CuAu-ordered InAlAs2 [P-4m2]
functional: a calculation of effective masses (r2SCAN on HSE06's structure, without spin-orbit coupling)
holes' distance to the next band at their edge: 0.00 eV